NiFe3 [#225]
functional: MEAM (force field)
atomic volume: 11.7 Å^3/atom

hexagonal diamond Si [P63/mmc], (0001) surface, 6.4 Å film, hydrogen-capped
functional: PBE
E_vac − E_CBM: 3.56 eV

fluorite-type CoSi2 (111), 9.2 Å slab
functional: revPBE
vacuum work function: 5.02 eV
lab value: CoSi2 (Fm-3m): work function 4.62 eV (polycrystal)

Bi2PdPtY2 (11-20) [#160], 4.7 Å slab
functional: PET-MAD-S 1.6 (machine-learned potential)
γ_surf: 1.07 J m-2